Computed values

Crystal & System & Method & Remark & Result \\
\hline
Ga-Zn-O in the amorphous phase (Ga:Zn at. ratio 1:5) & Zn atom (bonded to 4 O; to 5 O without the defect; 2.85 Å from the defect) at an O vacancy (charge +2; the missing O was bonded to 4 Zn; nearest metals Zn at 2.0 Å, Zn at 2.2 Å, Zn at 2.6 Å, Zn at 2.9 Å and Zn at 3.3 Å) & r²SCAN & such values missed their lab check; a learned potential made the glass & ⁶⁷Zn quadrupole coupling C_Q (eQV_zz/h) 12.0 MHz; asymmetry parameter η of the electric field gradient tensor 0.71 \\
In-Zn-O in the amorphous phase (In:Zn at. ratio 2:1) & Zn atom (neighbours O at 1.89, 2.06 and 2.08 Å; H at 1.74 Å; nearest metal Zn at 2.94 Å; 1.74 Å from the defect) at an O vacancy holding two H (charge +2; as one H on metal and a hydroxyl; the missing O was bonded to 1 In and 2 Zn; nearest metals Zn at 1.7 Å, In at 2.1 Å, Zn at 2.5 Å, In at 3.4 Å and In at 3.5 Å) & HSE06 on r²SCAN geometries & such values missed their lab check; a learned potential made the glass & ⁶⁷Zn quadrupole coupling C_Q (eQV_zz/h) -17.2 MHz; asymmetry parameter η of the electric field gradient tensor 0.51 \\
amorphous In-Ga-Zn oxide (In:Ga:Zn = 1:1:2) & Zn atom (bonded to 4 O at 1.90 to 2.10 Å), defect-free, quenched sample 7 & r²SCAN with semicore states & such values missed their lab check; a learned potential made the glass & ⁶⁷Zn quadrupole coupling C_Q (eQV_zz/h) -20.5 MHz \\
In-Zn-O in the amorphous phase (In:Zn at. ratio 1:3) & Zn atom (bonded to 4 O; 3.27 Å from the defect) at interstitial H (charge +1; as a hydroxyl; nearest metals Zn at 2.2 Å, Zn at 2.3 Å, Zn at 2.5 Å, Zn at 2.7 Å and Zn at 2.7 Å) & HSE06 on r²SCAN geometries & such values missed their lab check; a learned potential made the glass & ⁶⁷Zn quadrupole coupling C_Q (eQV_zz/h) 27.4 MHz \\
amorphous InGaZnO_x (In/Ga/Zn molar ratio 5/1/6) & Zn atom (neighbours O at 1.94, 2.01 and 2.10 Å; H at 1.58 Å; nearest metal Zn at 2.73 Å; 1.58 Å from the defect) at interstitial H (charge -1; as H on metal; nearest metals Zn at 1.6 Å, In at 2.6 Å, Zn at 2.7 Å, Ga at 3.1 Å and Zn at 3.1 Å) & HSE06 on r²SCAN geometries & such values missed their lab check; a learned potential made the glass; usually not the lowest form at this charge; includes a lasting rearrangement of the glass & ⁶⁷Zn quadrupole coupling C_Q (eQV_zz/h) -24.9 MHz; asymmetry parameter η of the electric field gradient tensor 0.75 \\
amorphous InGaZnO_x (In/Ga/Zn molar ratio 1/1/4) & Zn atom (bonded to 4 O; 3.30 Å from the defect) at an O vacancy with one H 2.9 Å away (charge -1; as H on metal; the missing O was bonded to 4 Zn; the metals nearest to the vacant site are Zn at 1.1 Å, Zn at 1.6 Å, Zn at 2.2 Å, Zn at 3.2 Å and Zn at 3.3 Å) & HSE06 on r²SCAN geometries & such values missed their lab check; a learned potential made the glass; metals trap two of the electrons, and in HSE06 such forms are almost never as stable as charge +1; includes a lasting rearrangement of the glass & ⁶⁷Zn quadrupole coupling C_Q (eQV_zz/h) -12.8 MHz \\
Ga-Zn-O in the amorphous phase (Ga:Zn at. ratio 2:1) & Zn atom (bonded to 4 O at 1.88 to 2.09 Å), melt-quench model no. 8, without defects & LAK on r²SCAN geometries & such values missed their lab check; a learned potential made the glass & ⁶⁷Zn quadrupole coupling C_Q (eQV_zz/h) 22.9 MHz \\
amorphous InGaZnO_x (In/Ga/Zn molar ratio 2/1/2) & Zn atom (neighbours O at 2.03, 2.04, 2.21 and 2.40 Å; H at 1.58 Å; nearest metal Zn at 2.68 Å; 1.58 Å from the defect) at two interstitial H from a split H2 (charge 0; as one H on metal and a hydroxyl; the metals nearest to either H are Zn at 1.6 Å, In at 2.7 Å, In at 2.8 Å, Zn at 2.8 Å and In at 3.1 Å) & HSE06 on r²SCAN geometries & such values missed their lab check; a learned potential made the glass & ⁶⁷Zn quadrupole coupling C_Q (eQV_zz/h) -32.5 MHz; asymmetry parameter η of the electric field gradient tensor 0.61 \\